{"compound": "Li₂ZnSe₂", "space_group": "Pmm2, No. 25", "system": "(011) face", "method": "r2SCAN+rVV10", "surface energy [J/m²]": 0.52}
{"compound": "TiV2Tc2", "space_group": "I4/mmm", "system": "(110) surface", "method": "r2SCAN", "surface energy [J/m²]": 2.88}
{"compound": "Fe₉O₁₀", "space_group": "P1̄, No. 2", "system": "(001) face", "method": "r2SCAN+U+rVV10", "surface energy [J/m²]": 0.33}
{"compound": "KYTe₂", "space_group": "R3̄m, No. 166", "system": "(101̄4) face", "method": "r2SCAN+rVV10", "surface energy [J/m²]": 0.40}
{"compound": "C3S2", "space_group": "Cmce", "system": "(113) surface", "method": "r2SCAN+rVV10", "surface energy [J/m²]": 0.13}
{"compound": "Cs₂AuH₂", "space_group": "I4/mmm, No. 139", "system": "(111) face", "method": "r2SCAN+rVV10", "surface energy [J/m²]": 0.24}
{"compound": "LiScHf₅Zr₁₄O₃₉", "space_group": "P1, No. 1", "system": "(21̄1) face", "method": "r2SCAN", "remark": "may be polar", "surface energy [J/m²]": 1.50}
{"compound": "NiV₃O₆", "space_group": "R3̄, No. 148", "system": "(101̄4) face", "method": "r2SCAN", "surface energy [J/m²]": 1.27}